Computed values

With PBEsol on HSE06 geometries, we obtain for a vanadium-on-gallium substitution in gallium(III) arsenide (charge 0, spin 1, about Td symmetry, nucleus: As with 3 Ga at 2.45 to 2.46 Å and 1 V at 2.47 Å, 2.47 Å from the atom with the most spin, mean of 4 alike) (remark: the isotropic part lacks core polarization; in a test radical the isotropic part was over 25% off the all-electron value) an isotropic ⁷⁵As hyperfine coupling a of -43.7 MHz and an axial ⁷⁵As hyperfine coupling b (A∥ = a + 2b) of -7.08 MHz.